r2SCAN run on SrAu2O4 [I41/a] finished: max. principal κL (300 K, BTE, r2SCAN) = 16.84 W/m·K
r2SCAN run on Cu2CdSiTe2S2 [C2] finished: max. principal κL (300 K, BTE, r2SCAN) = 3.91 W/m·K, Tr(κL)/3 of the isotopically pure material at room temperature (BTE, r2SCAN functional) = 3.80 W/m·K, four-phonon scattering rate of heat-carrying phonons normalized to their total rate at room temperature (Boltzmann equation, r2SCAN functional) = 13.2 %, phonon mean free path at 50% cumulative lattice thermal conductivity at room temperature (BTE, r2SCAN) = 136.1 nm, aa component of the lattice thermal conductivity tensor at room temperature (BTE with r2SCAN force constants) = 3.61 W/m·K, lattice thermal conductivity along the b axis at room temperature (BTE, r2SCAN) = 3.91 W/m·K
r2SCAN run on Zn2SnSiSb4 [I-4] finished: max. principal κL (300 K, BTE, r2SCAN) = 12.90 W/m·K
r2SCAN run on ZnAlSbTe [R3m] finished: max. principal κL (300 K, BTE, r2SCAN) = 16.05 W/m·K
r2SCAN run on half-Heusler ScNiSb [F-43m] finished: max. principal κL (300 K, BTE, r2SCAN) = 14.38 W/m·K
r2SCAN run on ZrSi2O6 [C2/c] finished: max. principal κL (300 K, BTE, r2SCAN) = 12.11 W/m·K, κL(isotopically pure)/κL(natural) − 1 (r2SCAN, 300 K) = 0.72 %
r2SCAN run on orthorhombic cadmium orthostannate finished: max. principal κL (300 K, BTE, r2SCAN) = 9.54 W/m·K
r2SCAN run on scheelite-type barium molybdate(VI) [I41/a] finished: max. principal κL (300 K, BTE, r2SCAN) = 2.76 W/m·K
r²SCAN+rVV10 run on AlSiO3 [P-31m] finished: max. principal κL (300 K, BTE, r2SCAN) = 72.38 W/m·K
r2SCAN run on CaNb2O4 [Pbcm], temperature: 300 finished: max. principal κL (300 K, BTE, r2SCAN) = 23.70 W/m·K, Tr(κL)/3 of the isotopically pure material at room temperature (BTE, r2SCAN functional) = 17.12 W/m·K, four-phonon scattering rate of heat-carrying phonons normalized to their total rate at room temperature (Boltzmann equation, r2SCAN functional) = 4.3 %, phonon mean free path at 50% cumulative lattice thermal conductivity at room temperature (BTE, r2SCAN) = 42.0 nm, aa component of the lattice thermal conductivity tensor at room temperature (BTE with r2SCAN force constants) = 21.96 W/m·K, lattice thermal conductivity along the b axis at room temperature (BTE, r2SCAN) = 23.70 W/m·K
r²SCAN+rVV10 run on NaAlPH [P63mc] finished: max. principal κL (300 K, BTE, r2SCAN) = 6.67 W/m·K
r2SCAN run on Ca3AlN3 [P21/c] finished: max. principal κL (300 K, BTE, r2SCAN) = 3.51 W/m·K
r2SCAN run on 2H-carborundum finished: max. principal κL (300 K, BTE, r2SCAN) = 501.83 W/m·K
r²SCAN+rVV10 run on ZrOTe [P4/nmm] finished: max. principal κL (300 K, BTE, r2SCAN) = 13.61 W/m·K
r²SCAN+rVV10 run on BaCuSiTe3 [Pc] finished: max. principal κL (300 K, BTE, r2SCAN) = 0.50 W/m·K
r2SCAN run on Al5Sb3Te3 [Cm], temperature: 300 finished: max. principal κL (300 K, BTE, r2SCAN) = 11.40 W/m·K, Tr(κL)/3 of the isotopically pure material at room temperature (BTE, r2SCAN functional) = 10.64 W/m·K, four-phonon scattering rate of heat-carrying phonons normalized to their total rate at room temperature (Boltzmann equation, r2SCAN functional) = 10.0 %, phonon mean free path at 50% cumulative lattice thermal conductivity at room temperature (BTE, r2SCAN) = 121.7 nm, aa component of the lattice thermal conductivity tensor at room temperature (BTE with r2SCAN force constants) = 11.10 W/m·K, lattice thermal conductivity along the b axis at room temperature (BTE, r2SCAN) = 9.20 W/m·K